Simulation summary

formula  symmetry  system  functional  largest lasting moment of a d shell in the paramagnet [μB]  largest instantaneous moment of a d shell [μB]  mass enhancement of the quasiparticles
K2ScRuO6  Fm-3m  on the lattice of K2LaRuO6  PBEsol+DMFT  0.523  1.782  1.264